Ni₂Si [Pnma], Cᵢ diffusion, along [010], the fastest diffusion direction, p(CH₄) = p(H₂) = 1 bar, assuming a dilute solution and no compound formation / PBEsol + harmonic transition-state theory on rescaled r2SCAN geometries and vibrations (remark: not checked against measurements) / common logarithm of the permeability coefficient in atoms per metre per second at 100 °C: -34.2 / common logarithm of the permeability coefficient in atoms per metre per second at 400 °C: -6.8 / common logarithm of the permeability coefficient in atoms per metre per second at 800 °C: 6.2
Ti₂N [P4₂/mnm], Hᵢ diffusion, without tunneling correction, parallel to [001] (fastest direction), H₂ pressure of 1 bar, dilute-solution approximation, ignoring compound precipitation / PBEsol + harmonic transition-state theory on rescaled r2SCAN geometries and vibrations (remark: not checked against measurements; rough, as the barrier is comparable to kT; beyond the dilute limit, so only a formal value) / common logarithm of the permeability coefficient in atoms per metre per second at 100 °C: 26.8 / common logarithm of the permeability coefficient in atoms per metre per second at 400 °C: 23.4 / common logarithm of the permeability coefficient in atoms per metre per second at 800 °C: 21.8
TiN [Fm3̄m], Bᵢ diffusion, P_B₂H₆ = P_H₂ = 1 bar, hypothetical dilute solution with compound formation suppressed / RPBE + harmonic transition-state theory on rescaled r2SCAN geometries and vibrations (remark: not checked against measurements) / common logarithm of the permeability coefficient in atoms per metre per second at 100 °C: -49.7 / common logarithm of the permeability coefficient in atoms per metre per second at 400 °C: -15.2 / common logarithm of the permeability coefficient in atoms per metre per second at 800 °C: 0.9
Ta [Im3̄m], Oᵢ diffusion, P_H₂O = P_H₂ = 1 bar, hypothetical dilute solution with compound formation suppressed / PBEsol + harmonic transition-state theory on rescaled r2SCAN geometries and vibrations (remark: the same calculation in r2SCAN missed its lab check on diffusivities; beyond the dilute limit, so only a formal value) / common logarithm of the permeability coefficient in atoms per metre per second at 100 °C: 25.0 / common logarithm of the permeability coefficient in atoms per metre per second at 400 °C: 23.0 / common logarithm of the permeability coefficient in atoms per metre per second at 800 °C: 22.1
Rh [Fm-3m], H migration by the interstitial mechanism, no tunneling, under 1 bar of H2, as if the solution stayed dilute and no compound formed / r2SCAN+rVV10 + harmonic transition-state theory on rescaled r2SCAN geometries and vibrations (remark: the same calculation in r2SCAN missed its lab check on activation energies) / common logarithm of the permeability coefficient in atoms per metre per second at 100 °C: 10.3 / common logarithm of the permeability coefficient in atoms per metre per second at 400 °C: 14.3 / common logarithm of the permeability coefficient in atoms per metre per second at 800 °C: 16.2
RuAl [Pm-3m], B migration by the interstitial mechanism, under 1 bar each of B2H6 and H2, as if the solution stayed dilute and no compound formed / RPBE + harmonic transition-state theory on rescaled r2SCAN geometries and vibrations (remark: not checked against measurements) / common logarithm of the permeability coefficient in atoms per metre per second at 100 °C: 0.1
TiB₂ [P6/mmm], Hᵢ diffusion, quantum tunneling not included, direction of highest diffusivity, lying in the (001) plane, H₂ pressure of 1 bar, extrapolated from the dilute limit neglecting compound formation / RPBE + harmonic transition-state theory on rescaled r2SCAN geometries and vibrations (remark: not checked against measurements) / common logarithm of the permeability coefficient in atoms per metre per second at 100 °C: -10.5 / common logarithm of the permeability coefficient in atoms per metre per second at 400 °C: 2.5 / common logarithm of the permeability coefficient in atoms per metre per second at 800 °C: 8.5
Mo [Im3̄m], Oᵢ diffusion, at 1 bar O₂, assuming a dilute solution and no compound formation / r2SCAN+rVV10 + harmonic transition-state theory on rescaled r2SCAN geometries and vibrations (remark: the same calculation in r2SCAN missed its lab check on diffusivities; in at least one functional the barrier is too small to resolve; rough, as the barrier is comparable to kT; beyond the dilute limit, so only a formal value) / common logarithm of the permeability coefficient in atoms per metre per second at 100 °C: 20.8 / common logarithm of the permeability coefficient in atoms per metre per second at 400 °C: 19.4 / common logarithm of the permeability coefficient in atoms per metre per second at 800 °C: 18.8
TaB₂ [P6/mmm], Hᵢ diffusion, quantum tunneling not included, direction of highest diffusivity, lying in the (001) plane, H₂ pressure of 1 bar, extrapolated from the dilute limit neglecting compound formation / r2SCAN+rVV10 + harmonic transition-state theory on rescaled r2SCAN geometries and vibrations (remark: not checked against measurements; the real crystal is probably full of vacancies, unlike this ideal one) / common logarithm of the permeability coefficient in atoms per metre per second at 100 °C: -23.1 / common logarithm of the permeability coefficient in atoms per metre per second at 400 °C: -4.4 / common logarithm of the permeability coefficient in atoms per metre per second at 800 °C: 4.3
Ru2Al3 [I4/mmm], O migration by the interstitial mechanism, in the fastest direction, within the (001) plane, under 1 bar each of H2O and H2, as if the solution stayed dilute and no compound formed / r2SCAN + harmonic transition-state theory (remark: not checked against measurements) / common logarithm of the permeability coefficient in atoms per metre per second at 100 °C: 0.5 / common logarithm of the permeability coefficient in atoms per metre per second at 400 °C: 9.4 / common logarithm of the permeability coefficient in atoms per metre per second at 800 °C: 13.6
Al [Fm3̄m], Oᵢ diffusion, P_H₂O = P_H₂ = 1 bar, hypothetical dilute solution with compound formation suppressed / RPBE + harmonic transition-state theory on rescaled r2SCAN geometries and vibrations (remark: the same calculation in r2SCAN missed its lab check on diffusivities; beyond the dilute limit, so only a formal value) / common logarithm of the permeability coefficient in atoms per metre per second at 100 °C: 17.0 / common logarithm of the permeability coefficient in atoms per metre per second at 400 °C: 18.8 / common logarithm of the permeability coefficient in atoms per metre per second at 800 °C: 19.8
Ir [Fm3̄m], Pᵢ diffusion, at 1 bar P2, assuming a dilute solution and no compound formation / r2SCAN+rVV10 + harmonic transition-state theory on rescaled r2SCAN geometries and vibrations (remark: not checked against measurements; the small cell strains the interstitial, raising its energy; the small cell strains the saddle, raising its energy) / common logarithm of the permeability coefficient in atoms per metre per second at 100 °C: -45.0 / common logarithm of the permeability coefficient in atoms per metre per second at 400 °C: -17.1 / common logarithm of the permeability coefficient in atoms per metre per second at 800 °C: -4.2
TiSi [Pnma], F migration by the interstitial mechanism, in the fastest direction, along [010], under 1 bar of F2, as if the solution stayed dilute and no compound formed / PBEsol + harmonic transition-state theory on rescaled r2SCAN geometries and vibrations (remark: not checked against measurements; beyond the dilute limit, so only a formal value) / common logarithm of the permeability coefficient in atoms per metre per second at 100 °C: 11.7 / common logarithm of the permeability coefficient in atoms per metre per second at 400 °C: 14.4
RhAl [Pm3̄m], Nᵢ diffusion, at 1 bar N₂, assuming a dilute solution and no compound formation / r2SCAN + harmonic transition-state theory (remark: not checked against measurements) / common logarithm of the permeability coefficient in atoms per metre per second at 100 °C: -24.3 / common logarithm of the permeability coefficient in atoms per metre per second at 400 °C: -5.4 / common logarithm of the permeability coefficient in atoms per metre per second at 800 °C: 3.4
OsAl [Pm3̄m], Clᵢ diffusion, P_HCl = P_H₂ = 1 bar, hypothetical dilute solution with compound formation suppressed / RPBE + harmonic transition-state theory on rescaled r2SCAN geometries and vibrations (remark: not checked against measurements; the small cell strains the saddle, raising its energy; the barrier differs much at the rougher settings that chose the path) / common logarithm of the permeability coefficient in atoms per metre per second at 100 °C: -89.3 / common logarithm of the permeability coefficient in atoms per metre per second at 400 °C: -41.8 / common logarithm of the permeability coefficient in atoms per metre per second at 800 °C: -19.7
Mo₃Al [Pm3̄n], Clᵢ diffusion, P_HCl = P_H₂ = 1 bar, hypothetical dilute solution with compound formation suppressed / r2SCAN+rVV10 + harmonic transition-state theory on rescaled r2SCAN geometries and vibrations (remark: not checked against measurements) / common logarithm of the permeability coefficient in atoms per metre per second at 100 °C: -85.4 / common logarithm of the permeability coefficient in atoms per metre per second at 400 °C: -39.7 / common logarithm of the permeability coefficient in atoms per metre per second at 800 °C: -18.5